DFT results

[r²SCAN+rVV10] C-type (bixbyite) In2O3(111) without adsorbates, surface O atom (bonded to 3 In, and to Hf of the adsorbate; 0.2 Å below the adsorbate-free surface's top heavy atom) beside intact adsorbed HfCp(NMe2)3, coverage 0.56 per nm² (remark: at best metastable, as a reacted form is lower): minimum O–In bond length = 2.16 Å, max. O-In bond distance = 2.25 Å, interatomic distance of the O-Hf bond (substrate to adsorbate) = 2.20 Å